First-principles data

At the r2SCAN level, zirconium nitride (#194) (spin-orbit: if heavy) shows a phonon-limited resistivity at 300 K along the best direction of 18.28 μΩ cm, a ratio of the highest to the lowest resistivity by direction of 2.63, a phonon-limited resistivity at 77 K by Ziman's formula in r2SCAN, with any correction for spin-orbit coupling of 2.13 μΩ cm, a rise of the phonon-limited resistivity with temperature at 300 K in r2SCAN, with any correction for spin-orbit coupling of 0.458 % per K, a Drude lifetime of the electrons at 300 K in r2SCAN, with any correction for spin-orbit coupling of 29.0 fs and a plasma energy in r2SCAN, with any correction for spin-orbit coupling of 2.33 eV.
At the at 0 K, r2SCAN+rVV10 level, GaAlSe3 (R3m) shows a largest clamped Pockels coefficient r of 9.11 pm/V, a largest clamped n³r of 153.3 pm/V and a clamped n³r over the permittivity along the field in the best direction of 20.22 pm/V.
According to isotropic Eliashberg theory in PBEsol, Zr4Nb4Ni (Cmcm) (remark: relaxed again into space group Fmmm) has a superconducting temperature by isotropic Eliashberg theory of 11.6 K.
According to r2SCAN+rVV10, KCu3Se2 (P-3m1) has a volume of 24.4 Å³ per atom.